Formula  Space group  System  Method  Remark  Result  experiment
Co1 Si4  I4/mmm  substitutional Ni on the Co site, 1 in 5  N12  -  D(E) averaged from about 0.4 eV below to about 0.4 eV above EF 0.286 states/eV per atom  -
C5 Si3 Ti1 W1  P3m1  substitutional B on the C site (next to 1 Si and 3 Ti), 1 in 20  HSE06 hybrid DFT  doubtful: the cells may differ in a second way, such as a distortion that only some of them made, so their differences needn't come from the stated change  ΔE_sub 1.71 eV  -
B1 In1 P2  R3m  -  DFT (PBEsol)  -  Debye temperature (elastic) 383.3 K  -
Ir5 Ti6 W1(010)  Cmmm  12.9 Å film  r2SCAN meta-GGA  -  WF 4.54 eV  -
SrRh6SbAs3  P-6m2  neutral As-on-Rh antisite (4-fold site), 33-atom cell  r2SCAN meta-GGA  -  mean outward displacement of first-shell atoms from the defect site 0.138 Å; largest host-atom relaxation distance 0.203 Å  -
YTe2  P4/nmm  (100) surface, 19.7 Å film  WC  doubtful: it includes the strain energy of another functional's geometry  specific surface energy 0.50 J/m²  -
Ca1 F5 Pd1  C2/c  substitutional O on the F site (site 1 of 3), 10% O  HISS  doubtful  theoretical widest band gap in the vicinity of the Fermi level 3.035 eV  -
Ti4Pd2Si3Ge  Amm2  -  PET-OMAD-S (machine-learned potential)  -  speed of sound (shear waves, polycrystal) 3.687 km/s; Debye temperature (elastic) 497.8 K  -
NbMoSi  Pnma  (001) surface, 8.0 Å film  vdW-DF-cx  -  WF 4.25 eV  -
Fe4 Ni1 Pt4(100)  I4/mmm  8.1 Å film  DFT-LDA  -  magnetization M 1.52 μB per atom  -
La2 Mn3 P4 Rh1  P-4m2  substitutional Cu on the Mn site (site 3 of 3), 1 in 9  WC  doubtful: it includes the strain energy of another functional's geometry  ΔE_sub 2.79 eV  -
Ge1 Hg1 Se1(110)  Pmn21  9.9 Å film  HSE06 hybrid DFT  -  IP 4.86 eV  -
Co3 Fe2 Pt5(110)  P4/mmm  3.8 Å film  DFT (PBEsol)  -  mean NN distance 2.478 Å; distance between the top and bottom atomic planes of the slab 1.866 Å; shortest nearest-neighbor distance 2.345 Å  -
Cl3 Pu1(0001)  P63/m  10.4 Å film  LDA+U+SOC  -  IP 7.00 eV  -
MnCu2Al Heusler alloy  Fm-3m  neutral antisite Al on the Cu sublattice, 32-atom cell, from the pure elements  DFT (PBEsol)  -  formation enthalpy 0.27 eV  -
HfTi5CuTe2  Amm2  -  r2SCAN+SOC  doubtful: it includes the strain energy of another functional's geometry  mixing enthalpy with respect to P-62m Hf6CuTe2 and P-62m Ti6CuTe2 21.86 meV/atom  -
C1 Ge6  R3m  neutral Ge monovacancy (site 8 of 12), 42-atom cell, C-rich  TM  doubtful: it includes the strain energy of another functional's geometry  formation enthalpy 2.17 eV  -
Pd8Al2Sb  C2/m  (110) surface, 11.6 Å film  SG4  -  D(E) averaged from about 0.2 eV below to about 0.2 eV above EF 0.416 states/eV per atom  -
Al2 In3 N8 Sc3  P3m1  neutral antisite Sc on the Al sublattice (site 1 of 2), 32-atom cell  HSE06 hybrid DFT  -  theoretical widest band gap in the vicinity of the Fermi level 2.964 eV; theoretical energy gap between occupied and unoccupied states 2.964 eV  -
UNI  -  neutral I vacancy in a sheet, 24-atom cell  DFT (PBEsol)  doubtful  WF 3.74 eV  -
corundum-type In2O3(11-20)  R-3c  8.3 Å film  MACE-MPA-0 (machine-learned potential)  -  specific surface energy 1.21 J/m²  -
Pb3O4  P42/mbc  Rh substituting for Pb (6-fold site), 1 in 12  HSE06 hybrid DFT  doubtful  theoretical widest band gap in the vicinity of the Fermi level 1.212 eV  Pb3O4 (P42/mbc): band gap = 2.1 eV (n-type)
YMnSiN  P4/nmm  (100) surface, 7.2 Å film  HSE06 hybrid DFT  -  theoretical Eg 0.00 eV  -
Ba1 Pt1 Si3  I4mm  -  DFT (PBEsol)  -  heat of formation -0.71 eV/atom  -